Calculated properties

r²SCAN+rVV10 run on bare amorphous InGaZnO4, Ru atom (bonded to 10 C, and to In of the surface) of intact adsorbed RuCp2, coverage 0.86 per nm² (remark: one small patch, and a learned potential made the glass; a bond of the surface opens) finished: shortest bond length Ru-C = 2.17 Å, longest bond length Ru-C = 2.25 Å, bond length Ru-In (to the surface) = 2.82 Å, height above the adsorbate-free surface's top heavy atom = 1.2 Å
r²SCAN ΔSCF on r²SCAN+rVV10 geometries run on silanol-terminated α-quartz SiO₂(0001) slab (geminal SiOH: 9.7 nm⁻²), C atom (bonded to 3 H and C; one of 2 alike) of intact adsorbed AlMe2(OiPr), surface coverage 0.70 nm⁻² (remark: not checked against measurements) finished: core-level C 1s binding-energy shift (relative to C bonded to 3 H and C in gaseous AlMe2(OiPr)) = -0.47 eV, initial-state part of the C 1s shift (relative to C bonded to 3 H and C in gaseous AlMe2(OiPr)) = 0.21 eV, final-state (screening) part of the C 1s shift (relative to C bonded to 3 H and C in gaseous AlMe2(OiPr)) = -0.68 eV